Calculated properties

formula	symmetry	case	theory	remark	result
indium zinc oxide (amorphous, 2 In per 1 Zn)	-	O atom (neighbours In at 2.03 Å (which has 4 O), In at 2.05 Å (4 O), In at 2.17 Å (6 O); 2.59 Å from the defect) at an O vacancy (charge +2; the missing O was bonded to 4 In; nearest metals In at 2.4 Å, In at 2.5 Å, In at 2.5 Å, In at 2.7 Å and Zn at 3.5 Å)	LAK on r²SCAN geometries	such values missed their lab check; a learned potential made the glass	¹⁷O NMR quadrupolar coupling parameter C_Q 3.43 MHz; asymmetry parameter of the nuclear quadrupole interaction 0.10
reaction Al(CH3CH(CH2)CH3)2(hfac)* → Al(CH3CH(CH2)CH3)(hfac)* + CH3CH(CH2)CH3* on Al/Cu-terminated θ-CuAl2(101)	-	hfac: hexafluoroacetylacetonate	harmonic transition-state theory on r²SCAN+rVV10//rev-vdW-DF2	the same calculation in rev-vdW-DF2 missed its lab check on barriers; the surface itself rearranges; the barrier may be far too high, as the top wasn't joined to the reactant; no saddle, as the path falls straight to the products; further bonds break past the saddle	log10 of the rate constant of the forward reaction in s⁻¹ at 200 °C 9.9; log10 of the rate constant of the forward reaction in s⁻¹ at 300 °C 10.5; log10 of the rate constant of the forward reaction in s⁻¹ at 400 °C 10.8
the aqueous cleavage of the Si-O bond of SiF3-OSn(OH)3 (a cluster model of a silicate of Sn) by F⁻	-	3 further explicit waters, etchant at 1 mol/L, associative path	LC-ωPBE-D3(BJ)/SMD//B3LYP-D4	this method missed its lab check; the change with temperature is unreliable; the metal has fewer neighbors than in many solids, so may react far more easily than its film; the metal may hold too few waters; forms with a further bridge, which can be much lower, were left out	log10 of the Eyring rate constant per bond (s⁻¹) at 80 °C and 1 M etchant 7.6
initially bare Si(100), with buckled dimers (p(2×2)), after adsorbing 6.8 I per nm²	-	reaction HI(g) → I(surface) + 1/2 H2(g), 1.18 nm² cell	r²SCAN+rVV10	this method missed its lab check on metals	mean differential reaction energy over the range from zero to this coverage -1.88 eV
perovskite BaZrO3 with 1 Al and 1 Nb both substituting for Zr per 8 formula units	-	lowest arrangement found, stress-free, space group Pm-3m	PBEsol	not checked against measurements; its symmetry isn't settled	theoretical energy gap 2.56 eV
entrance-channel complex of the gas-phase WH3(O)F + AlH3 → WH4(O) + AlH2F exchange reaction	-	singlet	ωB97X-D3(BJ) (ωB97X-V for some structures)	-	entropy relative to the separated reactants at 298 K and 1 bar -151.4 J/(mol K)
amorphous phase of In-Ga-Zn-O with 1:2:1 cation stoichiometry	-	interstitial H (charge 0; as H on metal; nearest metals Zn at 1.7 Å, Ga at 2.3 Å, Ga at 2.6 Å, Ga at 2.9 Å and Ga at 3.0 Å)	HSE06	not checked against measurements; a learned potential made the glass	ΔE vs. mean of neighbouring charge states (positive if this form is never stable, hydride at -1 only) 2.12 eV
InMe3 adsorbed on bare β-Si3N4(10-10)	-	coverage 0.76 per nm², reacted: split into InCH3 (on N) and 2 × CH3 (on Si), 2 In-C bonds opened	r²SCAN+rVV10	-	nonlocal vdW term of the adsorption energy -0.40 eV
*HCO → *CO + *H on the Al/Ru-terminated RuAl(110) facet	-	-	optB88-vdW//rev-vdW-DF2	the same calculation in rev-vdW-DF2 missed its lab check	reaction barrier measured from the adsorbed reactant 0.57 eV
bare Rh(111)	-	ordered monolayer of the phosphonic acid C12H24F3O3P (R-PO(OH)2 → RPO3H* + ½ H2, R = 12,12,12-trifluorododecyl), 4.02 molecules per nm², 1 per cell	rev-vdW-DF2	not checked against measurements	per-molecule reaction energy ΔEr (from the uncoated surface and gaseous reactant, ΔEr < 0 favorable) -2.44 eV; areal reaction energy ΔE/A (uncoated surface and gas as reference, ΔE < 0 favorable) -9.8 eV/nm²; substrate work function before coating 5.46 eV
*Ir(CH2CHCH2)3 → *Ir(CH2CHCH2)2(CH2CCH2) + *H on NH*-precovered Ir(111), 3.7 NH* nm⁻²	-	1.61 nm² cell	harmonic transition-state theory on r²SCAN+rVV10//rev-vdW-DF2	the same calculation in rev-vdW-DF2 missed its lab check on clean surfaces' barriers; the layer rearranges into a lower form than its reference; counts from the reactant's rearranged layer; the top may be too high, as its layer is in a higher form than the reactant's; the search may have missed a lower arrangement of the layer; the barrier may be too low, as DFT didn't follow the whole path; may be too fast, as any rise to the separated fragments isn't counted	log10 of the rate constant of the forward reaction in s⁻¹ at 200 °C 10.6; log10 of the rate constant of the forward reaction in s⁻¹ at 300 °C 10.9; log10 of the rate constant of the forward reaction in s⁻¹ at 400 °C 11.1
zircon-type hafnium silicate	-	Al dopant on a Si site paired with an Y dopant on a Hf site (AlSi–YHf), charge -1, spin 1/2, about Cs symmetry, nucleus: Si with 4 O at 1.62 to 1.63 Å, 3.49 Å from the atom with the most spin, mean of 2 alike	DD-PBE0 on HSE06 geometries	-	spin-up minus spin-down electron count in the atom's Voronoi cell 0.000 electrons
α-cristobalite SiO2(101) with 4.9 single silanols per nm²	-	reaction O-Zr(NEtMe)3* → O-Zr(NEtMe)(NMeCHMe)* + HNEtMe (hydrogen transfer between ligands; following O-H* + Zr(NEtMe)4 → O-Zr(NEtMe)3* + HNEtMe; the grafted Zr is bonded to one O and one OH of the surface), 1.63 nm² cell	r²SCAN+rVV10	-	E_HOMO − E_vac of the slab before the reaction step -4.76 eV; energy of the slab's lowest unoccupied state relative to the vacuum level before reaction -1.18 eV; Δμ⊥ per cell (TS minus unreacted surface, positive toward vacuum) -0.03 e Å
gallium zinc oxide (amorphous, 1 Ga per 5 Zn)	-	O atom (bonded to 2 Ga and 1 Zn; 3.19 Å from the defect) at an O vacancy (charge +2; the missing O was bonded to 2 Ga and 1 Zn; nearest metals Ga at 2.1 Å, Zn at 2.6 Å, Zn at 3.0 Å, Ga at 3.3 Å and Zn at 3.4 Å)	LAK on r²SCAN geometries	such values missed their lab check; a learned potential made the glass	¹⁷O NMR quadrupolar coupling parameter C_Q -4.37 MHz
Al-doped, O-deficient tetragonal Hf0.75Zr0.25O2 (P42/nmc) with Al on 6.25% of cation sites and compensating vacancies on 1.56% of O sites	-	stress-free, one quasi-random Hf23Zr7Al2O63 cell	HSE06 on r²SCAN+rVV10 geometries	not checked against measurements; the tetragonal cell is distorted, and is tetragonal only on average	offset of the highest occupied level from that of the polar Pca2_1 phase, aligned at the anions -0.04 eV; ΔE_CBM vs polar Pca21 phase (anion alignment) 0.50 eV
oxygen vacancy with incorporated nitrogen near the interface between amorphous Al2O3 and the amorphous InGaZnO4 beneath it	-	0.6 Å into the amorphous Al2O3 from interface 1	HSE06	one site in one model; one charge is only metastable; the passivant doesn't stay bonded at the defect; the defect moves or rebonds away from this site; includes a wider rearrangement of the stack; its depth differs with its charge; this method missed its lab check	Et − Ev (+4/+3), a-InGaZnO4 2.77 eV
crystalline MgCl2	R-3m	etch reaction MgCl2(s) + Hdmae(g) → MgCl(dmae)(g) + HCl(g) (dmae = 2-dimethylaminoethoxide)	HSE06-D3(BJ)//r²SCAN+rVV10	only r2SCAN+rVV10 has a lab check's verdict	ΔE_overall per atom removed 2.79 eV
an extra Rh atom in organosilicate glass (SiCOH) with one methyl group to three Si	-	charge 0, mean over cells	r²SCAN	the glass is a bond-switching model	q_Bader(Rh) at the migration saddle 0.13 e; net spin moment at the transition state of migration 1 μ_B; first-neighbor distance of Rh at the saddle point for migration 1.77 angstrom; strain energy of the glass at the transition state of migration 0.62 eV
Ti-for-Si substitutional defect at the coincidence heterointerface between C54 TiSi2(001) and N-terminated TiN(111)	-	substituting on the most compressed Si site, one antisite atom per 1.38 nm², matched at 7:19 surface cells, rotated by 4.2°, TiN strained by -3.1% and -3.6%, with a the shortest axis and c the longest	r²SCAN	not checked against measurements; an idealized interface, with no sites tried inside the TiN	E_seg relative to a substitutional site in bulk TiSi2 (negative if bound) -2.86 eV
4H-SiC(0001)–H (one H per topmost Si) after Br substitution at 6.1 sites per nm²	-	reaction H(surface) + HBr(g) → Br(surface) + H2(g), 0.98 nm² cell	(RPA+rSE)@PBEsol//r²SCAN+rVV10	r2SCAN+rVV10 missed its lab check on metals; on the hexagonally stacked one of this polytype's two terraces	mean differential reaction energy over the range from zero to this coverage -0.81 eV
the reaction SiH2Cl2* → SiH2Cl* + Cl* on Si-terminated CoSi2(111) precovered with 3.4 (EtCp) per nm²	-	1.49 nm² cell	RPBE//rev-vdW-DF2	not checked against measurements; the layer rearranges into a lower form than its reference; the layer has a lower arrangement that the search missed	reaction energy relative to isolated adsorbed species, without coadsorbate interactions 1.18 eV
bare monoclinic HfO2(-111)	-	reaction SiH3* → SiH2* + H* (further dissociation; following SiH3(NiPr2) → SiH3* + NiPr2*; the grafted Si is bonded to one O of the surface), 1.31 nm² cell	r²SCAN+rVV10	not checked against measurements	E_rxn 0.67 eV; reaction energy (to the product, at the best site found) -0.17 eV
SiH3CH3 adsorbed on Si-terminated Mo3Si(110) precovered with 11.1 C per nm²	-	1.35 nm² cell	optB88-vdW//rev-vdW-DF2	the layer has a lower arrangement that the search missed; may include a further rebuilding of the surface; a rough estimate, and no saddle	adlayer penetration energy, referenced to the gas-phase molecule 0.13 eV
amorphous phase of In-Ga-Zn-O with 3:2:1 cation stoichiometry	-	O atom (bonded to 1 In, 1 Ga and 2 Zn; 2.67 Å from the defect) at interstitial H (charge -1; as H on metal; nearest metals Ga at 1.6 Å, In at 2.3 Å, Zn at 2.7 Å, In at 2.8 Å and In at 3.3 Å)	r²SCAN	such values missed their lab check; a learned potential made the glass; usually not the lowest form at this charge	¹⁷O NMR quadrupolar coupling parameter C_Q -1.67 MHz; asymmetry parameter of the nuclear quadrupole interaction 0.61
the reaction Ni(CH3)Cl* → NiCl* + CH3* on Al-terminated NiAl(100)	-	-	harmonic transition-state theory on r²SCAN+rVV10//rev-vdW-DF2	the same calculation in rev-vdW-DF2 missed its lab check on barriers; the saddle has no imaginary mode on a rigid slab	log10 of the rate constant of the forward reaction in s⁻¹ at 200 °C 7.5; log10 of the rate constant of the forward reaction in s⁻¹ at 300 °C 8.5; log10 of the rate constant of the forward reaction in s⁻¹ at 400 °C 9.2; log10 of the site-normalized backward rate constant in s⁻¹ at unit coverages, 300 °C 7.3
W2N	I41/amd	Ni on W's site	r²SCAN	-	QTAIM atomic charge q(Ni) -0.04 e; magnetic moment on the Ni atom 0 μ_B; defect relaxation volume -0.8 Å³; closest Ni-N contact 2.19 angstrom; closest Ni-W contact 2.54 angstrom
bare (110) surface of rutile TiO2	-	etch step SF6(g) → F (on 1 Ti) + SF5 (on 1 O) (SF6 breaking its S-F bond), 1.15 nm² cell	HSE06-D3(BJ)//r²SCAN+rVV10	not checked against measurements; sensitive to the slab's thickness	reactant adsorption energy before reaction (negative means binding) -0.43 eV; ΔE from the separated reactants to the product -1.62 eV
nitrogen substituting for silicon with added hydrogen close to the interface between Si2N2O and Si(001)	-	3.9 Å into the Si from interface 1	HISS	one site in one model; an unsure charge correction; not checked against measurements	binding energy of H relative to a free H atom (positive if bound), charge state +1 before and after binding 5.60 eV; energy required to remove H as a free atom with EF at the top of the Si valence band 5.52 eV; binding energy relative to an isolated H atom with the Fermi level at Si midgap (positive = bound) 4.58 eV
W(CO)6 on clean hexagonal La2O3(0001)	-	coverage 0.83 per nm², intact	r²SCAN+rVV10	-	net Bader charge of the adsorbate -0.31 e; VL shift upon adsorption 0.93 eV
Hf(NH2)F2 + H → Hf(NH2)F + HF reaction with all species adsorbed on Hf/N-terminated HfN(100)	-	-	r²SCAN+rVV10//rev-vdW-DF2	the same calculation in rev-vdW-DF2 missed its lab check; freeing the products takes more than this barrier; only an estimate, as no saddle converged; a reactant or product has no intact minimum	activation barrier with respect to the separately adsorbed reactants 2.94 eV
WSi2 (tungsten disilicide)	-	ledge along [1-11] on the (110)-oriented surface, C11b structure, unreconstructed, one layer high, from the vicinal (4 3 -1) surface with terraces 13.7 Å wide, lowest-energy edge termination in PBEsol at midway chemical potentials, whose least coordinated atom is Si with 5 neighbours, stoichiometric	LDA on rescaled PBEsol geometries	the same calculation in r2SCAN+rVV10 missed its lab check	step energy per repeat unit along the edge 470 meV; step formation energy β per unit length 104.4 meV/Å
indium zinc oxide (amorphous, 1 In per 1 Zn)	-	O atom (bonded to 4 Zn; 2.79 Å from the defect) at an O vacancy holding one H (charge +1; as H on metal; the missing O was bonded to 1 In and 2 Zn; nearest metals Zn at 1.8 Å, In at 2.1 Å, Zn at 2.4 Å, Zn at 3.4 Å and Zn at 3.5 Å)	r²SCAN	not checked against measurements; a learned potential made the glass; the structure isn't a minimum in HSE06; without the cell's charged background, about 0.2 eV higher per unit of positive charge; with the core hole its sign may differ	initial-state contribution to the O 1s binding energy shift from the average over O atoms in the defect-free film 0.23 eV; initial-state chemical shift of the O 1s XPS binding energy from the same atom's defect-free value 0.24 eV